Simulation summary

The (100) facet of tetragonal CaCoMnP2 in I-4m2, tetragonal (film 3.8 angstroms in thickness) was studied in PW91 (remark: doubtful), where its workfunction equals 4.02 eV.
Within MACE-MPA-0+D3(BJ) (machine-learned potential), monoclinic S4Se2W3 in Cm, monoclinic (remark: without LO-TO splitting) is found to have a highest-frequency Γ mode without LO–TO splitting of 412 1/cm.
rhombohedral ordered InAl0.5Ga0.5O3 in R3, rhombohedral was studied in DFT-PBEsol, where its static dielectric constant equals 13.9.
Within DFT-PBEsol, Cu substituting for Fe in LiFeP in P4/nmm (1 in 8) is found to have a density of electronic states g(E) within roughly 0.4 eV on either side of the Fermi level of 0.419 states/eV per atom.
Within WC, the (11-20) surface of Pb2SnS2Se in P3m1 (4.3 Å film) (remark: doubtful: it includes the strain energy of another functional's geometry) is found to have an E_surf of 0.32 J m-2.
Within PBEsol+D3, an atomically thin sheet of rhombohedral Br6GeZn in R3, rhombohedral (1L) is found to have a conduction band minimum below the vacuum level of 5.48 eV.
Within HSE06@PBE, the (11-20) facet of rhombohedral ordered Ba0.5Sr0.5O in R-3m, rhombohedral (film 9.6 angstroms in thickness) is found to have a VBM depth below vacuum of 3.98 eV.
Within DFT-PBEsol, monoclinic HfN2O2W in Pc, monoclinic (remark: doubtful) is found to have a static dielectric constant of 32.2.
A film with its surfaces parallel to the (001) planes of AgCu (roughly 9 Å in thickness, outermost Ag sites occupied by Ni) was studied in DFT-PBEsol, where its magnetic moment per atom equals 0.01 μB/atom.
Within r2SCAN+rVV10, the (001) facet of orthorhombic CrSi6Ta2 in C222, orthorhombic (film 6.5 angstroms in thickness) (remark: doubtful) is found to have a workfunction of 3.94 eV.
Within DFT-PBE, the (11-20) facet of hexagonal MoN2V in P-6m2, hexagonal (film 5.6 angstroms in thickness) is found to have a workfunction of 4.31 eV.
Within DFT-PBE, N substituting for O in anatase TiO2 in I41/amd (under +2.4% of biaxial strain in the (001) plane, 12.5% N) is found to have a net μ_spin per cell of 1 μB.
Within DFT (r2SCAN), monoclinic AlPb5S2Se2Te2 in Cm, monoclinic (far configuration) is found to have a d_min(Al–Al) of 5.779 Å.
YScTa2O8 in P2 was studied in DFT-PBEsol, where its average distance from Sc to its 6 nearest neighbors equals 2.139 Å and its average distance from Y to its 6 nearest neighbors equals 2.246 Å.
An atomically thin sheet of trigonal ordered InSe0.5S0.5 in P-3m1, trigonal (2 monolayers) was studied in DFT-PBE, where its conduction band minimum below the vacuum level equals 4.62 eV.
Within DFT (LDA), orthorhombic HgIrO3 in Cmcm, orthorhombic (remark: doubtful: it includes the strain energy of another functional's geometry) is found to have a heat of formation of -0.74 eV atom⁻¹.